Computed values

1. CO loss from Ru(CO)5* to give Ru(CO)4* and CO* on Ru(0001) with a pre-existing adlayer of 3.8 CO per nm², surface cell area 1.59 nm²: harmonic transition-state theory on RPBE//rev-vdW-DF2 (remark: a ligand is bound by another atom than usual; it may split as it lands; the saddle is mainly another motion than the bond's breaking; may be too fast, as any rise to the separated fragments isn't counted) log10 kf(200 °C) in s⁻¹ 13.0, log10 kf(300 °C) in s⁻¹ 13.1, log10 kf(400 °C) in s⁻¹ 13.1
2. reaction N2H4* + I* → NH2NH* + HI* on Mo(110) precovered with 5.3 I per nm², surface cell area 1.12 nm²: harmonic transition-state theory on rev-vdW-DF2 (remark: this method missed its lab check on clean surfaces' barriers; the layer rearranges into a higher form than its reference, and a lower one may exist; the barrier may be too high, as the path starts above the reactants' lowest state) base-10 logarithm of the per-site forward rate constant in s⁻¹ at 200 °C and unit coverages -3.3, base-10 logarithm of the per-site forward rate constant in s⁻¹ at 300 °C and unit coverages -0.3, base-10 logarithm of the per-site forward rate constant in s⁻¹ at 400 °C and unit coverages 1.7